{"formula": "tetragonal Ba2HgTeO6", "sg": "I4/m", "xc": "r2SCAN+rVV10", "electron density-of-states effective mass [m₀]": 0.37, "electron effective mass in the lightest direction [m₀]": 0.36, "m*e along the heaviest axis [m₀]": 0.37, "vertical energy gap from the conduction band edge to the next band up [eV]": 4.07, "density of states effective mass of holes mdh [m₀]": 2.61, "lowest hole effective mass in any crystal direction [m₀]": 1.21}
{"formula": "tetragonal Ag2BeGeTe4", "sg": "I-4", "xc": "r2SCAN+rVV10", "electron density-of-states effective mass [m₀]": 0.46, "electron effective mass in the lightest direction [m₀]": 0.27, "m*e along the heaviest axis [m₀]": 0.28, "vertical energy gap from the conduction band edge to the next band up [eV]": 2.02, "density of states effective mass of holes mdh [m₀]": 0.47, "lowest hole effective mass in any crystal direction [m₀]": 0.30}
{"formula": "monoclinic CrSb2S4I", "sg": "C2/m", "xc": "r2SCAN+rVV10", "electron density-of-states effective mass [m₀]": 3.48, "electron effective mass in the lightest direction [m₀]": 1.05, "m*e along the heaviest axis [m₀]": 5.00, "vertical energy gap from the conduction band edge to the next band up [eV]": 0.48, "density of states effective mass of holes mdh [m₀]": 2.90, "lowest hole effective mass in any crystal direction [m₀]": 0.40}
{"formula": "monoclinic sodium hydrosulfide", "sg": "P2_1/m", "xc": "r2SCAN+rVV10", "electron density-of-states effective mass [m₀]": 0.76, "electron effective mass in the lightest direction [m₀]": 0.43, "m*e along the heaviest axis [m₀]": 1.04, "vertical energy gap from the conduction band edge to the next band up [eV]": 0.61, "density of states effective mass of holes mdh [m₀]": 3.11, "lowest hole effective mass in any crystal direction [m₀]": 0.79}
{"formula": "rhombohedral YCu3Te3", "sg": "R-3", "xc": "r2SCAN+rVV10", "electron density-of-states effective mass [m₀]": 1.93, "electron effective mass in the lightest direction [m₀]": 0.60, "m*e along the heaviest axis [m₀]": 0.83, "vertical energy gap from the conduction band edge to the next band up [eV]": 0.35, "density of states effective mass of holes mdh [m₀]": 0.71, "lowest hole effective mass in any crystal direction [m₀]": 0.31}
{"formula": "tetragonal Ca2SbI", "sg": "I4_1/amd", "xc": "DFT-r2SCAN", "electron density-of-states effective mass [m₀]": 0.48, "electron effective mass in the lightest direction [m₀]": 0.28, "m*e along the heaviest axis [m₀]": 1.14, "vertical energy gap from the conduction band edge to the next band up [eV]": 1.32, "density of states effective mass of holes mdh [m₀]": 1.75, "lowest hole effective mass in any crystal direction [m₀]": 0.62}
{"formula": "orthorhombic Ca3SnH2", "sg": "Cmcm", "xc": "DFT-r2SCAN", "electron density-of-states effective mass [m₀]": 0.40, "electron effective mass in the lightest direction [m₀]": 0.15, "m*e along the heaviest axis [m₀]": 0.72, "vertical energy gap from the conduction band edge to the next band up [eV]": 0.75, "density of states effective mass of holes mdh [m₀]": 0.89, "lowest hole effective mass in any crystal direction [m₀]": 0.21}
{"formula": "orthorhombic CrSeI", "sg": "Pmmn", "xc": "r2SCAN+rVV10", "electron density-of-states effective mass [m₀]": 2.71, "electron effective mass in the lightest direction [m₀]": 0.25, "m*e along the heaviest axis [m₀]": 15.88, "vertical energy gap from the conduction band edge to the next band up [eV]": 0.07, "density of states effective mass of holes mdh [m₀]": 0.68, "lowest hole effective mass in any crystal direction [m₀]": 0.11}
{"formula": "Nowotny–Juza lithium zinc nitride", "xc": "DFT-r2SCAN", "electron density-of-states effective mass [m₀]": 0.15, "electron effective mass in the lightest direction [m₀]": 0.16, "m*e along the heaviest axis [m₀]": 0.16, "density of states effective mass of holes mdh [m₀]": 2.61, "lowest hole effective mass in any crystal direction [m₀]": 0.87, "highest hole effective mass in any crystal direction [m₀]": 0.87}
{"formula": "rhombohedral LiCr2SbO6", "sg": "R3", "xc": "r2SCAN+U", "electron density-of-states effective mass [m₀]": 2.82, "minimum energy separation to the next conduction band for states near the CBM [eV]": 0.41, "electron effective mass in the lightest direction [m₀]": 1.61, "m*e along the heaviest axis [m₀]": 2.45, "vertical energy gap from the conduction band edge to the next band up [eV]": 0.59, "density of states effective mass of holes mdh [m₀]": 13.25}
{"formula": "LiInSe", "sg": "Aem2", "xc": "DFT-r2SCAN", "electron density-of-states effective mass [m₀]": 0.69, "electron effective mass in the lightest direction [m₀]": 0.23, "m*e along the heaviest axis [m₀]": 0.64, "vertical energy gap from the conduction band edge to the next band up [eV]": 1.20, "density of states effective mass of holes mdh [m₀]": 0.73, "lowest hole effective mass in any crystal direction [m₀]": 0.25}
{"formula": "Zn2P2Se6", "sg": "R-3", "xc": "r2SCAN+rVV10", "electron density-of-states effective mass [m₀]": 0.25, "electron effective mass in the lightest direction [m₀]": 0.15, "m*e along the heaviest axis [m₀]": 0.73, "vertical energy gap from the conduction band edge to the next band up [eV]": 0.87, "density of states effective mass of holes mdh [m₀]": 3.19, "lowest hole effective mass in any crystal direction [m₀]": 0.46}
{"formula": "CrTe2I", "sg": "Cmcm", "xc": "r2SCAN+rVV10", "electron density-of-states effective mass [m₀]": 0.77, "electron effective mass in the lightest direction [m₀]": 0.61, "m*e along the heaviest axis [m₀]": 1.07, "vertical energy gap from the conduction band edge to the next band up [eV]": 1.20, "density of states effective mass of holes mdh [m₀]": 0.48, "lowest hole effective mass in any crystal direction [m₀]": 0.23}
{"formula": "β-gallium selenide", "observed": "electron mass = 1.6 m_e (hexagonal, along c), hole mass = 0.8 m_e (hexagonal, in the basal plane)", "xc": "DFT-r2SCAN", "electron density-of-states effective mass [m₀]": 0.29, "electron effective mass in the lightest direction [m₀]": 0.23, "m*e along the heaviest axis [m₀]": 0.25, "vertical energy gap from the conduction band edge to the next band up [eV]": 0.96, "density of states effective mass of holes mdh [m₀]": 0.62, "lowest hole effective mass in any crystal direction [m₀]": 0.14}
{"formula": "HgAs2O6", "sg": "P63/mcm", "xc": "DFT-r2SCAN", "electron density-of-states effective mass [m₀]": 0.22, "electron effective mass in the lightest direction [m₀]": 0.22, "m*e along the heaviest axis [m₀]": 0.23, "vertical energy gap from the conduction band edge to the next band up [eV]": 2.77, "density of states effective mass of holes mdh [m₀]": 13.47, "lowest hole effective mass in any crystal direction [m₀]": 0.84}
{"formula": "monoclinic AgAuCl2", "sg": "C2/m", "xc": "DFT-r2SCAN", "electron density-of-states effective mass [m₀]": 0.57, "electron effective mass in the lightest direction [m₀]": 0.28, "m*e along the heaviest axis [m₀]": 0.96, "vertical energy gap from the conduction band edge to the next band up [eV]": 3.24, "density of states effective mass of holes mdh [m₀]": 2.89, "lowest hole effective mass in any crystal direction [m₀]": 0.80}
{"formula": "tetragonal lanthanum oxytelluride", "sg": "I4/mmm", "xc": "r2SCAN+rVV10", "electron density-of-states effective mass [m₀]": 3.05, "electron effective mass in the lightest direction [m₀]": 1.25, "m*e along the heaviest axis [m₀]": 3.42, "vertical energy gap from the conduction band edge to the next band up [eV]": 0.11, "density of states effective mass of holes mdh [m₀]": 3.26, "lowest hole effective mass in any crystal direction [m₀]": 0.41}
{"formula": "trigonal GeMoAsTe2", "sg": "P-3m1", "xc": "DFT-r2SCAN", "electron density-of-states effective mass [m₀]": 2.65, "electron effective mass in the lightest direction [m₀]": 0.56, "vertical energy gap from the conduction band edge to the next band up [eV]": 0.00, "density of states effective mass of holes mdh [m₀]": 2.03, "lowest hole effective mass in any crystal direction [m₀]": 1.36, "splitting between the top two valence bands at the VBM [eV]": 0.14}
{"formula": "orthorhombic Ga3Sb2As", "sg": "Cmc2_1", "xc": "r2SCAN+rVV10", "electron density-of-states effective mass [m₀]": 0.22, "electron effective mass in the lightest direction [m₀]": 0.09, "m*e along the heaviest axis [m₀]": 0.68, "vertical energy gap from the conduction band edge to the next band up [eV]": 0.03, "density of states effective mass of holes mdh [m₀]": 0.57, "lowest hole effective mass in any crystal direction [m₀]": 0.34}
{"formula": "orthorhombic CuHgSI", "sg": "Pna2_1", "xc": "r2SCAN+rVV10", "electron density-of-states effective mass [m₀]": 0.25, "electron effective mass in the lightest direction [m₀]": 0.20, "m*e along the heaviest axis [m₀]": 0.32, "vertical energy gap from the conduction band edge to the next band up [eV]": 1.05, "density of states effective mass of holes mdh [m₀]": 1.71, "lowest hole effective mass in any crystal direction [m₀]": 0.75}
{"formula": "rhombohedral Cu3Ga4AsSe6", "sg": "R3", "xc": "DFT-r2SCAN", "electron density-of-states effective mass [m₀]": 0.08, "electron effective mass in the lightest direction [m₀]": 0.09, "m*e along the heaviest axis [m₀]": 0.09, "vertical energy gap from the conduction band edge to the next band up [eV]": 2.27, "density of states effective mass of holes mdh [m₀]": 2.32, "lowest hole effective mass in any crystal direction [m₀]": 0.75}
{"formula": "TlCl", "sg": "Fm-3m", "observed": "TlCl (Pm-3m): electron mass = 0.56 m_e (polaron mass, low temperature, cyclotron resonance); TlCl (phase not stated): hole mass = 0.58 m_e (longitudinal, polaron mass, 100 ellipsoid, at 5 K or lower, cyclotron resonance)", "xc": "DFT-r2SCAN", "electron density-of-states effective mass [m₀]": 0.914, "electron effective mass in the lightest direction [m₀]": 0.368, "m*e along the heaviest axis [m₀]": 0.368, "vertical energy gap from the conduction band edge to the next band up [eV]": 2.47, "density of states effective mass of holes mdh [m₀]": 1.237, "lowest hole effective mass in any crystal direction [m₀]": 0.512}
{"formula": "cubic spinel Zn2GeO4", "sg": "Fd-3m", "xc": "DFT-r2SCAN", "electron density-of-states effective mass [m₀]": 0.26, "electron effective mass in the lightest direction [m₀]": 0.27, "m*e along the heaviest axis [m₀]": 0.27, "vertical energy gap from the conduction band edge to the next band up [eV]": 1.92, "density of states effective mass of holes mdh [m₀]": 5.10, "lowest hole effective mass in any crystal direction [m₀]": 2.31}
{"formula": "tetragonal Ba2Mn2SbPF2", "sg": "P4mm", "xc": "DFT-r2SCAN", "electron density-of-states effective mass [m₀]": 1.43, "electron effective mass in the lightest direction [m₀]": 1.05, "m*e along the heaviest axis [m₀]": 6.52, "vertical energy gap from the conduction band edge to the next band up [eV]": 0.10, "density of states effective mass of holes mdh [m₀]": 2.11, "lowest hole effective mass in any crystal direction [m₀]": 0.37}
{"formula": "monoclinic Si3P2", "sg": "P2_1/m", "xc": "DFT-r2SCAN", "electron density-of-states effective mass [m₀]": 0.77, "electron effective mass in the lightest direction [m₀]": 0.24, "m*e along the heaviest axis [m₀]": 1.39, "vertical energy gap from the conduction band edge to the next band up [eV]": 0.38, "density of states effective mass of holes mdh [m₀]": 1.80, "lowest hole effective mass in any crystal direction [m₀]": 0.43}
{"formula": "NaGe2N3", "sg": "Cmc21", "xc": "DFT-r2SCAN", "electron density-of-states effective mass [m₀]": 0.28, "electron effective mass in the lightest direction [m₀]": 0.26, "m*e along the heaviest axis [m₀]": 0.31, "vertical energy gap from the conduction band edge to the next band up [eV]": 1.98, "density of states effective mass of holes mdh [m₀]": 8.09, "lowest hole effective mass in any crystal direction [m₀]": 1.69}
{"formula": "orthorhombic Tl2IBr", "sg": "Pmma", "xc": "r2SCAN+rVV10", "electron density-of-states effective mass [m₀]": 0.70, "electron effective mass in the lightest direction [m₀]": 0.29, "m*e along the heaviest axis [m₀]": 0.87, "vertical energy gap from the conduction band edge to the next band up [eV]": 0.53, "density of states effective mass of holes mdh [m₀]": 1.77, "lowest hole effective mass in any crystal direction [m₀]": 0.34}
{"formula": "Ni2CrSbO6", "sg": "R3", "xc": "r2SCAN+U", "electron density-of-states effective mass [m₀]": 0.28, "minimum energy separation to the next conduction band for states near the CBM [eV]": 1.95, "electron effective mass in the lightest direction [m₀]": 0.41, "m*e along the heaviest axis [m₀]": 0.56, "vertical energy gap from the conduction band edge to the next band up [eV]": 2.06, "density of states effective mass of holes mdh [m₀]": 7.42}
{"formula": "monoclinic calcium pyroborate", "sg": "P2_1/c", "xc": "DFT-r2SCAN", "electron density-of-states effective mass [m₀]": 0.54, "electron effective mass in the lightest direction [m₀]": 0.44, "m*e along the heaviest axis [m₀]": 0.65, "vertical energy gap from the conduction band edge to the next band up [eV]": 0.49, "density of states effective mass of holes mdh [m₀]": 6.17, "lowest hole effective mass in any crystal direction [m₀]": 1.37}
{"formula": "monoclinic Bi3SICl2", "sg": "C2/m", "xc": "r2SCAN+rVV10", "electron density-of-states effective mass [m₀]": 0.52, "electron effective mass in the lightest direction [m₀]": 0.26, "m*e along the heaviest axis [m₀]": 2.19, "vertical energy gap from the conduction band edge to the next band up [eV]": 0.33, "density of states effective mass of holes mdh [m₀]": 1.90, "lowest hole effective mass in any crystal direction [m₀]": 0.12}
{"formula": "tetragonal Cu2HgSiSe4", "sg": "I-42m", "xc": "DFT-r2SCAN", "electron density-of-states effective mass [m₀]": 0.06, "electron effective mass in the lightest direction [m₀]": 0.07, "m*e along the heaviest axis [m₀]": 0.08, "vertical energy gap from the conduction band edge to the next band up [eV]": 1.84, "density of states effective mass of holes mdh [m₀]": 1.62, "lowest hole effective mass in any crystal direction [m₀]": 0.75}
{"formula": "orthorhombic YSc2Se3Cl3", "sg": "Pmmn", "xc": "r2SCAN+rVV10", "electron density-of-states effective mass [m₀]": 4.52, "electron effective mass in the lightest direction [m₀]": 1.50, "m*e along the heaviest axis [m₀]": 3.33, "vertical energy gap from the conduction band edge to the next band up [eV]": 0.02, "density of states effective mass of holes mdh [m₀]": 1.56, "lowest hole effective mass in any crystal direction [m₀]": 0.32}